Simulation summary

r2SCAN predicts that Hg2Ge2Bi3As [C2] has a mean distance d_avg of the 4 nearest atoms from the Bi site of 2.878 Å.

r2SCAN gives Zn2HgBiI3 [Pm] a mean distance d_avg of the 4 nearest atoms from the Bi site of 2.706 Å.

HSE06 predicts that Cd3Sc3Bi3SeS2 [Cm] has a mean distance d_avg of the 4 nearest atoms from the Bi site of 2.843 Å.

r2SCAN gives In3Ga2P2Bi3 [C2] a mean distance d_avg of the 4 nearest atoms from the Bi site of 2.821 Å.

HSE06 gives Mg2Bi3As [C2] a mean distance d_avg of the 4 nearest atoms from the Bi site of 2.941 Å.

r2SCAN predicts that CdBiP [C2] has a mean distance d_avg of the 4 nearest atoms from the Bi site of 2.927 Å.

r2SCAN gives In5GaAs2Bi4 [C2] a mean distance d_avg of the 4 nearest atoms from the Bi site of 2.883 Å.

r2SCAN predicts that RbKBi2F8 [C2/m] has a mean distance d_avg of the 4 nearest atoms from the Bi site of 2.326 Å.

PBEsol predicts that CsRbBi2F8 [C2] has a mean distance d_avg of the 4 nearest atoms from the Bi site of 2.327 Å.